HgMgSi2P4 in I-4
functional: a photovoltaic cell's simulation (drift-diffusion, with HSE06's gap and AMSET on r2SCAN's bands)
ηPV (638 nm laser illumination): 0.00 %

FeVMoO7 in P-1
functional: r2SCAN+U
elastic shear modulus: 25 GPa
E: 68 GPa

Ni3Zr7 in P63mc
functional: DFT-r2SCAN
atomic volume: 19.6 Å^3/atom

BaLi2SiTe4 in I-42m
functional: DFT-r2SCAN
E_form: -1.06 eV atom⁻¹